First-principles data

ZrGa4 in Cmmm was studied in GGA-PBE, where its mass density equals 6.91 g cm⁻³, its decomposition energy (negative if stable) equals 74 meV per atom, its cohesive energy of the solid equals 3.66 eV atom⁻¹ and its DOS(EF) equals 0.51 per eV per atom.
Within r²SCAN, ThTi2O6 in C2/m is found to have a mass density of 6.06 g cm⁻³, a decomposition energy (negative if stable) of 0 meV per atom and a cohesive energy of the solid of 7.19 eV atom⁻¹. Experiment gives ThTi2O6 (C2/m) a density of 6.08 g/cm³ (β, brannerite, single crystal, from lattice constants, X-ray).
Within r2SCAN+rVV10, RbPaS3 in Pm-3m is found to have a mass density of 4.77 g cm⁻³, a decomposition energy (negative if stable) of -56 meV per atom and a cohesive energy of the solid of 5.19 eV atom⁻¹.
Within r²SCAN, Cs4Ni3PtO8 in Cm is found to have a mass density of 4.74 g cm⁻³, a decomposition energy (negative if stable) of 14 meV per atom and a cohesive energy of the solid of 4.07 eV atom⁻¹.
Within r²SCAN, CrMn5AlGe in R3m is found to have a mass density of 6.09 g cm⁻³, a decomposition energy (negative if stable) of 29 meV per atom, a cohesive energy of the solid of 3.52 eV atom⁻¹ and a DOS(EF) of 0.60 per eV per atom.
Within r2SCAN+U, KAgVF7 in Imma is found to have a mass density of 3.13 g cm⁻³ and a decomposition energy (negative if stable) of 35 meV per atom.
Rb2MnPdF6 in Fm-3m was studied in r²SCAN, where its mass density equals 4.82 g cm⁻³ and its cohesive energy of the solid equals 4.01 eV atom⁻¹.
Within r²SCAN, TiCu4Be in Cmc21 is found to have a mass density of 7.35 g cm⁻³, a decomposition energy (negative if stable) of 26 meV per atom, a cohesive energy of the solid of 4.11 eV atom⁻¹ and a DOS(EF) of 0.13 per eV per atom.
TmMg3 in P6_3/mmc was studied in GGA-PBE, where its mass density equals 4.08 g cm⁻³, its decomposition energy (negative if stable) equals 2 meV per atom and its DOS(EF) equals 0.83 per eV per atom.
Within r²SCAN, Rb2KYF6 in R3 is found to have a mass density of 3.26 g cm⁻³, a decomposition energy (negative if stable) of 28 meV per atom and a cohesive energy of the solid of 4.71 eV atom⁻¹.
W2IrB7 in P-6m2 was studied in r²SCAN, where its mass density equals 11.57 g cm⁻³, its decomposition energy (negative if stable) equals 36 meV per atom, its cohesive energy of the solid equals 6.91 eV atom⁻¹ and its DOS(EF) equals 0.20 per eV per atom.
Within r2SCAN+rVV10, Cs2CeI4Br2 in I4/mmm is found to have a mass density of 4.61 g cm⁻³ and a cohesive energy of the solid of 3.34 eV atom⁻¹.
Within r²SCAN, AgCo3CrS5 in R3m is found to have a mass density of 4.41 g cm⁻³ and a cohesive energy of the solid of 4.11 eV atom⁻¹.
BaLaCoPdO6 in R-3 was studied in r2SCAN+U, where its mass density equals 6.93 g cm⁻³.
Within GGA-PBE, K2PtBr4 in P4/mmm is found to have a mass density of 3.91 g cm⁻³, a decomposition energy (negative if stable) of 8 meV per atom and a cohesive energy of the solid of 2.97 eV atom⁻¹.
HfAuGa in F-43m was studied in r²SCAN, where its mass density equals 12.32 g cm⁻³, its decomposition energy (negative if stable) equals -23 meV per atom and its cohesive energy of the solid equals 4.80 eV atom⁻¹.